| compound | system | theory | remark | average bond length for the stretching mode [angstrom] |
|---|---|---|---|---|
| α-cristobalite SiO₂(101) surface with 4.9 single silanol groups per nm² | band of the O-H stretch of hydrogen-bonded OH bonded to Si (the lower in wavenumber of 2 such; one mode per cell) at the reacting site after the step O-H* + SiPh(OMe)3 → O-SiPh(OMe)2* + MeOH, supercell cross-section 1.6 nm² | PBEsol | the product may have lower forms | 1.005 |
| otherwise chlorine-saturated 2×1 silicon (001) surface | band of the antisymmetric As-Cl stretch of Cl bonded to As (one mode per cell) at the reacting site after the step AsCl3(g) → AsCl2* + Cl* (at the two atoms of one dimer (bare Si and bare Si)), supercell cross-section 2.4 nm² | rev-vdW-DF2 | the product may have lower forms | 2.203 |
| β-Si₃N₄(0001) covered with NH₂ (6.0 nm⁻²) and NH (6.0 nm⁻²) | band of the symmetric C-H stretch of CH3 bonded to N (4 modes per cell) at the reacting site after the step N-H* + Hf(NMe2)4 → N-Hf(NMe2)3* + HNMe2, supercell cross-section 1.5 nm² | PBEsol | the product may have lower forms | 1.114 |